First-principles data

## La2YScO6 (lanthanum yttrium scandium oxide) [P3m1]
MACE-MPA-0 (machine-learned potential) results
volume: 14.5 Å³/atom